r2SCAN gives Mn2Ca2C2N [#12] a magnitude of the Mn quadrupole coupling constant of 32.4 MHz, a highest NQR transition frequency for Mn of 9.53 MHz, an electric field gradient Vzz at C of -1.24 ×10²¹ V/m², an asymmetry parameter of the electric field gradient at C of 0.93, an electric field gradient Vzz at N of -1.10 ×10²¹ V/m² and an asymmetry parameter of the electric field gradient at N of 0.69.
r2SCAN+rVV10 predicts that Pb2Zr3S8 [C2/m] has a mean Bader atomic volume of lead of 25.7 Å³, a mean Bader atomic volume of zirconium of 12.5 Å³ and a mean Bader atomic volume of sulfur of 29.8 Å³.